[r2SCAN+rVV10] a-SiO2 (4.1 OH/nm²), reaction O-H* + Ru(chd)(CO)3 → O-Ru(CO)3(chd·H)* (Ru(chd)(CO)3 = tricarbonyl(1,3-cyclohexadiene)ruthenium) at a full inhibitor layer of bis(dimethylamino)dimethylsilane (bound by SiMe2(NMe2)2 + H* → SiC4H12N* + C2H7N; 2.1 per nm²), less one molecule per cell,, lateral cell area: 1.45 nm² (remark: not checked against measurements; an unconfirmed saddle; one patch of a glass that a learned potential made; the reference layer relaxed to a lower form; the slab has a lower form): transition-state energy relative to the separated reactants = 0.66 eV, energy barrier with respect to the adsorbed state = 1.37 eV, change in transition-state energy on inhibition, inhibited minus uninhibited, most favourable site on each surface = 0.75 eV